At the DFT (PBEsol) level, RhAl (CsCl prototype), Σ3 (112)[1-10] symmetric tilt grain boundary, Mn on Al site (0.87 nm² per solute atom) (remark: not checked against measurements) shows a segregation energy from a substitutional site in bulk RhAl (negative if bound) (most stable site) of -0.06 eV.
According to DFT (PBEsol), Si substitution for Al at the coincidence-lattice interface between RhAl(110) and O-terminated α-quartz SiO2(0001) (areal solute density 1/1.25 nm⁻², commensurate 10:6 surface cells, θ = 0°, ε(SiO2) = 0.9%, -1.1%) (remark: not checked against measurements; an idealized interface, with no sites tried inside the SiO2; the partner has distorted) has a segregation energy from a substitutional site in bulk RhAl (negative if bound) (most stable site) of -0.77 eV.